First-principles data

ZrK$_2$F$_6$ in Fm-3m | hybrid DFT (HSE06) | energy of formation: -3.48 eV/atom
Fe$_2$SrN$_3$ in Cmc2$_1$, double counting: following, kelvin: 600 | PBEsol+DMFT at 600 K | magnetic ions' share of the states at the poorer edge of the gap by DMFT, taken as 0 if there is no gap or a wide band sets it: 0.0 %
Sc$_2$RbHTe$_2$ in P4/mmm | r2SCAN+rVV10 | bulk modulus: 34 GPa
Mo$_5$Ti$_5$Ge$_2$B$_4$ in Cm | DFT (r2SCAN) | shear modulus: 152 GPa | Young's modulus: 369 GPa
ScNaCs$_2$I$_6$ in Fm-3m | DFT (r2SCAN) | electronic permittivity by r2SCAN: 3.69
VMnCuO$_5$ in C2/c | a study of an altermagnet's splitting in HSE06 (with r2SCAN's k-mesh correction) (remark: from a coarse k-mesh) | mean altermagnetic splitting in HSE06: 0.132 eV
Se2S10 in C2/m | r2SCAN+D4 | net moment: 0.00 μB/atom
CsLuSe2 in R-3m | DFT (r2SCAN) | energy of formation: -1.95 eV/atom
Ba$_2$TlIO$_6$ in Fm-3m | DFT (r2SCAN) | energy of formation: -1.66 eV/atom
BeMg$_2$F$_6$ in P2$_1$ | DFT (PBE) | volume: 11.2 Å³/atom
Bi$_2$GdO$_4$Cl in P4/mmm | DFT (r2SCAN) | bulk modulus: 76 GPa
Si$_3$P$_5$H$_7$ in P1 | DFT (r2SCAN) | density: 1.46 g/cm³ | cohesive energy: 3.21 eV/atom
YCuAl2 in Cmcm | DFT (r2SCAN) | volume: 18.1 Å³/atom
AgAuI2 in P-42m | r2SCAN+rVV10 | net moment: 0.00 μB/atom
CdPoO$_3$ in Pnma | r2SCAN+rVV10 | density: 8.71 g/cm³ | cohesive energy: 3.70 eV/atom
PdK$_2$Br$_2$Cl$_2$ in C2 | hybrid DFT (HSE06) | calculated band gap: 3.00 eV